Calculated properties

Within hybrid DFT (HSE06), ScGaN2 [P2/m] is found to have a theoretical electronic band gap of 2.45 eV.
Within HISS, Ti₃Si [Pmmn] is found to have a theoretical electronic band gap of 0.00 eV.
Within LDA+SOC, Zr₂Mg [I4/mmm] (at the lattice parameters of Zr₂Cd) is found to have a theoretical electronic band gap of 0.00 eV.
ordered Ba₀.₅Sr₀.₅Al₂S₂Se₂ [C222] was studied in MVS, where its theoretical electronic band gap equals 4.25 eV.